First-principles data

Ta3Ru2Al (P4/mmm), neutral Al vacancy, 24-atom cell, from the pure elements by r2SCAN+D3(BJ) → ΔE_f 3.11 eV
As1 Nb2 P1 (Pc), point defect Ta_Nb (next to 1 As and 5 P), 1/16 substitution by HISS (remark: doubtful: the k-points may have missed a band edge, or a crossing of bands) → calculated largest energy gap near the Fermi level 0.452 eV, calculated highest occupied to lowest unoccupied eigenvalue gap 0.452 eV
Co3 Mo2 Rh3 (P-6m2), neutral point defect V_Mo (site 2 of 2), 24-atom simulation cell by PBEsol+DMFT → largest long-lived d-shell local moment in the paramagnetic state 0.657 μB, maximum instantaneous local moment of a d shell 1.798 μB
double perovskite Ba2CoReO6, point defect Tc_Re, 1/4 substitution by BEEF-vdW (remark: not the ground state) → total magnetic moment per cell 8.001 μB, max. atomic spin moment m_s 2.461 μB
Ca1 Ga1 Si1 Sr1 (Amm2) by rev-vdW-DF2 → DOS within ~0.4 eV of E_F 0.425 states/eV per atom
chalcopyrite MgGeP2, point defect Ni_Ge, 1/8 substitution by BEEF-vdW → energy of substitution 1.69 eV
Y4ZnAl (P4/mmm), (101) surface, 10.1 Å film by PBEsol → surface energy per unit area 1.38 J m⁻²
(110) Hf5 Zn3 surface (P4/mmm), 11.3 Å slab by MACE-MPA-0 (machine-learned potential) → surface energy per unit area 1.69 J m⁻²
Pd2 W1 (I4/mmm) by EAM (force field) → elastic tensor component C44 50.28 GPa, Poisson's ratio (Voigt–Reuss–Hill average) 0.409
Au4 Cu4 Ge1 (I4/mmm), point defect Cd_Au, 1/12 substitution by PBEsol → DOS within ~0.4 eV of E_F 0.300 states/eV per atom
hexagonal Gd2O2S (P-3m1), (11-20) surface, 3.8 Å film by PBEsol → surface energy per unit area 1.07 J m⁻²
CeNbO4 (C2/c), (010) surface, 16.8 Å film by PBEsol → surface energy per unit area 1.24 J m⁻²
IrCo3 (P-6m2) by HSE06 → DOS within ~0.2 eV of E_F 0.321 states/eV per atom, electron spin polarization in an energy window around E_F -29.49 %, max. atomic spin moment m_s 2.261 μB
Cu1 Ga1 Hg2 S1 Te3 (Cm) by r2SCANh → calculated band gap 0.49 eV
orthorhombic CuGeO3 (Pmma), Sb substituting for Cu, 1 in 8 by BEEF-vdW (remark: not the ground state; doubtful: it includes the strain energy of another functional's geometry) → energy of substitution -1.34 eV
(11-20) C2 F1 Sc4 surface (R-3m), 6.6 Å slab by HISS (remark: doubtful: it includes the strain energy of another functional's geometry) → surface energy per unit area 1.78 J m⁻²
Mg4 Zn3 (P6/mmm) by HISS → DOS within ~0.4 eV of E_F 0.273 states/eV per atom
Mg3AgZn8 (P3m1), neutral Mg vacancy (next to 3 Ag, 1 Mg and 12 Zn), 36-atom cell, from the pure elements by r²SCAN → ΔE_f 1.22 eV
(001) Mo1 Nb2 W8 surface (C2/m), 20.5 Å slab by r2SCAN+SOC → DOS within ~0.2 eV of E_F 0.543 states/eV per atom
Hf2Ge (I4/mcm), (101) surface, 8.2 Å film by SevenNet-0 (machine-learned potential) → surface energy per unit area 1.81 J m⁻²
Ba1 Br2 F8 (I-4), neutral point defect V_F (site 1 of 4), 44-atom simulation cell by PBEsol → calculated largest energy gap near the Fermi level 2.227 eV, calculated highest occupied to lowest unoccupied eigenvalue gap 0.933 eV
B1 Ga4 In1 P6 (P1), neutral point defect V_P (site 6 of 6), 24-atom simulation cell by mBJ → calculated largest energy gap near the Fermi level 0.638 eV, calculated highest occupied to lowest unoccupied eigenvalue gap 0.000 eV
BAs, (110) film, about 12 Å thick by HSE06 → calculated band gap 0.88 eV
Ba2 In2 O5 (Pmm2), neutral point defect V_Ba, 36-atom simulation cell by r²SCAN → average outward displacement of the defect's nearest neighbors 0.182 Å, maximum atomic displacement in the host lattice 0.330 Å
Ca4IrO6 (R-3c), Fe substituting for Ir, 1 in 4 by r2SCAN+rVV10 → total magnetic moment per cell 5 μB, max. atomic spin moment m_s 1.786 μB
(100) Ge3 La1 Ni1 surface (I4mm), 4.4 Å slab by LDA (remark: doubtful: it includes the strain energy of another functional's geometry) → surface energy per unit area 1.15 J m⁻²
B1 Se1 (R3m), nanosheet, N = 2 layers by rVV10 → hole eff. mass (directional harmonic avg.) 4.873 m_0
β-GaSe, point defect Pd_Ga, 1/16 substitution by LDA (remark: doubtful: it includes the strain energy of another functional's geometry) → energy of substitution 1.68 eV
Ag3 Ga8 Y3 (C2/m), point defect La_Y (17-fold site), 1/6 substitution by AM05 (remark: doubtful: it includes the strain energy of another functional's geometry) → energy of substitution 0.15 eV
(010) Mg3 O6 W1 surface (P21/c), 10.6 Å slab by r²SCAN → CBM depth below vacuum 2.86 eV
Cl6 Li1 Na2 Tl1 (R3), neutral point defect V_Cl (site 1 of 2), 40-atom supercell, elemental reference states by HSE06 (remark: doubtful: it includes the strain energy of another functional's geometry) → ΔE_f 1.77 eV
Ge2 Ir1 Mg1 Sr1 (I-4m2), neutral point defect V_Ir, 25-atom simulation cell by r²SCAN → average outward displacement of the defect's nearest neighbors 0.237 Å, maximum atomic displacement in the host lattice 0.239 Å